Calculated properties

crystal, symmetry, case, theory, "interfacial work of adhesion to (0001)-oriented magnesium, with both relaxation and energies from an ML potential rather than DFT [J/m²]", wetting ratio with the magnesium (0001) surface predicted by a machine-learning force field on a geometry optimised by that force field and not by DFT, "interface energy with Mg(0001) from a machine-learned potential (structure relaxed with that potential, not DFT) [J/m²]"
Hf2TiN3, P-3m1, "partner: Mg(0001), face: (0 1 2)", "a learned potential, on a structure that it relaxed and DFT didn't", 1.35, 1.05, 1.16